crystal; case; functional; remark; result
Zr-doped wurtzite Al0.75Sc0.25N with Zr on 18.8% of cation sites and charge-compensating vacancies on 6.25% of cation sites; stress-free, one quasi-random Al24Sc12Zr9N48 cell, single domain; PBEsol; the same calculation in r2SCAN+rVV10 missed its lab check; "piezoelectric strain coefficient d33 60.9 pm/V; piezoelectric strain coefficient d31 -21.3 pm/V; piezoelectric strain coefficient d15 -0.7 pm/V; film piezoelectric modulus d33,f under substrate clamping, along c 24.77 pm/V"
4H-SiC(0001), with one H on each top Si atom, after adsorbing 1.0 O per nm²; reaction 1/2 O2(g) → O(surface), 0.98 nm² cell; RPBE//r2SCAN+rVV10; "r2SCAN+rVV10 missed its lab check on metals; on the hexagonally stacked one of this polytype's two terraces"; average ΔE of reaction over the coverage range from zero to the present coverage -2.97 eV
a-InGaZnO4 (low density, 5.24 g/cc); "O atom (bonded to 2 In, 1 Ga and 1 Zn; 3.44 Å from the defect) at interstitial H (charge -1; as a hydroxyl; nearest metals Ga at 2.3 Å, Zn at 2.6 Å, Ga at 2.7 Å, Ga at 3.0 Å and In at 3.6 Å)"; HSE06 on r2SCAN geometries; "such values missed their lab check; a learned potential made the glass; metals trap two of the electrons, and in HSE06 such forms are almost never as stable as charge +1"; ¹⁷O quadrupole coupling constant (C_Q) -2.81 MHz
a-HfO2 with an OH site density of 6.7 sites/nm²; "reaction [C4H10N]* + HfCl4 → Cl* + [C4H10N]HfCl3 at a full inhibitor layer of butylamine (bound by BuNH2 + OH* → C4H10N* + H2O; 4.2 per nm²), 1.19 nm² cell, gas at 10 Pa"; transition-state theory on r2SCAN+rVV10; "not checked against measurements; one patch of a glass that a learned potential made; with estimated vibrations"; "base-10 logarithm of the Arrhenius A factor for reaction from the adsorbed precursor state in s⁻¹ at 250 °C 13.1; decadic logarithm of the rate coefficient in s⁻¹ for reaction out of the adsorbed state at 250 °C 4.8"
WO(OH) on Si-terminated tetragonal WSi2(112); -; rev-vdW-DF2; "this method missed its lab check; some starts fell apart, so it may be short-lived"; ΔE_f (vs. W(s), H2O(g), H2(g)) -1.55 eV
the gas-phase silylation NbF5 + SiH4 → Nb(SiH3)F4 + HF; -; transition-state theory with Eckart tunneling on CCSD(T)//ωB97X-D3(BJ); "not checked against measurements; its basis overbinds saddles with such heavy atoms, so the barrier is probably too low"; "log10 k_HPL at 100 °C (k in cm³/molecule/s) -37.8; log10 k_HPL at 200 °C (k in cm³/molecule/s) -32.5; log10 k_HPL at 300 °C (k in cm³/molecule/s) -29.0; log10 k_HPL at 400 °C (k in cm³/molecule/s) -26.5"
amorphous Si3N4 with F and NH surface densities of 4.3 and 4.3 nm⁻², respectively; full inhibitor layer of aniline (bound by aniline → C6H6N* + H*, opening a bond of the surface), 1.16 nm² cell, 3.4 molecules per nm²; r2SCAN+rVV10; "one patch of a glass that a learned potential made; the slab has a lower form; this layer may not form"; widest opening diameter with the most weakly bound molecule removed 3.8 Å
hafnon (HfSiO4); point defect H_i, charge +1, C1 symmetry; PBEsol at r2SCAN's lattice; -; "length of the defect's H-O bond 1.026 Å; d(H···O) from the defect H to the closest acceptor it faces 1.754 Å"